Simulation summary

- monoclinic In<sub>3</sub>Al<sub>2</sub>PSb<sub>4</sub> (C2): GW (G₀W₀@r2SCAN) computed direct band gap 1.253 eV
- monoclinic Zr<sub>2</sub>FeSi<sub>2</sub> (C2/m): HSE06 hybrid DFT computed band gap E<sub>g</sub> 0.00 eV
- orthorhombic BaSrMgS<sub>2</sub>I<sub>2</sub> (Cmmm): MVS (remark: doubtful) directional harmonic mean hole mass ⟨1/m<sub>h</sub>*⟩⁻¹ 0.827 m₀
- Cd2MoWO8 (I-4): DFT (PBEsol) m<sub>e</sub>* 0.81 m₀